Calculated properties

Calculations on CoRhPd2As2 (space group P-4m2, no. 115) with r2SCAN meta-GGA (remark: metallic, and in good metals electrons carry most of the heat) yield a bulk over shear modulus of 3.66, a longitudinal sound speed of 4.84 km/s, a transverse sound speed of 2.17 km/s, a mean sound speed of 2.45 km/s, a Debye temperature of 298 K and a minimum lattice thermal conductivity of 0.85 W/(m K).
With r²SCAN+U, we obtain for Bi2NiZrO6 (space group P21/c, no. 14) a mean Bader charge (Bi) of 1.93 e, a mean Bader charge (Ni) of 1.35 e, a mean Bader charge (Zr) of 2.62 e and a mean Bader charge (O) of -1.30 e.
Calculations on Fr3MoF6 (space group Fm-3m, no. 225) with r²SCAN+U yield a site moments (Mo) of 1.75 μB and a site moments (F) of 0.03 μB.
Calculations on BaSr3Zn8 (space group P3m1, no. 156) with r2SCAN meta-GGA yield an elastic constant (C11) of 55.9 GPa, an elastic constant (C12) of 23.6 GPa, an elastic constant (C13) of 22.7 GPa, an elastic constant (C33) of 102 GPa, an elastic constant (C44) of 20.3 GPa and an elastic constant (C14) of 0.1 GPa.
Calculations on Sr2ZrGeO6 (space group Fm-3m, no. 225) with r2SCAN meta-GGA yield a mean Bader basin volume (Sr) of 15.9 Å³, a mean Bader basin volume (Zr) of 9.6 Å³, a mean Bader basin volume (Ge) of 5.9 Å³ and a mean Bader basin volume (O) of 12.9 Å³.
With r2SCAN meta-GGA, we obtain for Ba2RuCuGa6 (space group R-3m, no. 166) an electrons per atom (filled shells, Ga 4s) of 1.2, a band centre from the Fermi level (filled shells, Ga 4s) of -6.41 eV, an electrons per atom (filled shells, Ga 4p) of 2.3 and a band centre from the Fermi level (filled shells, Ga 4p) of -3.11 eV.
With r2SCAN meta-GGA, we obtain for Ca2Mg2In2N (space group I41/amd, no. 141) a colour CIELAB (L*) of 79, a colour CIELAB (a*) of 3, a colour CIELAB (b*) of 2 and a colour CIELAB (C*) of 4.
Calculations on C8H12FNO4S (space group P-1, no. 2) with r²SCAN+rVV10 yield a mean Bader basin volume (C) of 8.4 Å³, a mean Bader basin volume (H) of 5.3 Å³, a mean Bader basin volume (O) of 17.9 Å³, a mean Bader basin volume (N) of 10.9 Å³, a mean Bader basin volume (S) of 5.5 Å³ and a mean Bader basin volume (F) of 16.8 Å³.